Calculated properties

NH$_2$/H-terminated Si(100)-(2×1) (one of each per dimer, all NH$_2$ on the same side of the dimer row), reaction NH2* + aniline → NHPh* + NH3 (surface group's replacement), lateral cell size 1.18 nm²
functional: r²SCAN+rVV10
remark: its k-points omit Γ, so the gap may be too wide
vacuum-aligned highest occupied eigenvalue of the initial slab: -4.53 eV
lowest unoccupied energy level of the starting slab with respect to vacuum: -3.01 eV
highest occupied level of the slab relative to the vacuum level after the reaction and removal of any gaseous product: -4.56 eV

scission of TiI3* into TiI2* and I* on γ-TiAl(110) terminated by Al
functional: harmonic transition-state theory on RPBE//rev-vdW-DF2
remark: may include the slab's own magnetism
log10 of the forward rate coefficient in s⁻¹ at 200 °C: 10.8
log10 of the forward rate coefficient in s⁻¹ at 300 °C: 11.0
log10 of the forward rate coefficient in s⁻¹ at 400 °C: 11.2
log10 of the reverse rate coefficient in s⁻¹ per surface site at 300 °C, for unit coverages of the reacting species: 11.2

a (001) superlattice of rutile TiO2 and ZrO2, 5 and 1 cation planes in turn, stress-free, space group Cmcm, the ideal rutile cell's axes a ≤ b
functional: LDA
remark: not checked against measurements; the rutile cell can't hold a distortion that may lower it
unit-cell dimension a: 4.598 angstrom
unit cell parameter b: 4.598 angstrom
lattice parameter c: 2.975 angstrom
V/f.u.: 31.45 Å3
maximum lattice angle deviation from 90°: 0.5 deg

gaseous iodine pentafluoride (IF5), I atom (bonded to 5 F), gas phase, single molecule
functional: r²SCAN on r²SCAN+rVV10 geometries
ground-state Bader charge of I: 3.06 e
q$_{Bader}$(I) with the core hole (hole charge included): 2.96 e